Computed values

According to MN15, Sr₄SnO₆ in R3̄c has a median energy of the optical transitions of 12.05 eV.